a-SiO₂ surface at a coverage of 4.1 OH/nm², band of the Hf-N stretch of N bonded to two C and Hf (mixed with the rock of CH3 bonded to C; the higher in wavenumber of 2 such; one mode per cell) at the reacting site before the step O-H* + (O)2Hf(NEtMe)2* → (O)3Hf(NEtMe)* + HNEtMe (earlier: Hf(NEtMe)4 binds at O-H and loses NEtMe as HNEtMe, then the grafted group loses NEtMe as HNEtMe to another O-H), A_cell = 1.5 nm²; PBEsol (remark: such values missed their lab check in r2SCAN+rVV10; one small patch, and a learned potential made the glass); harmonic wavenumber 569 cm-1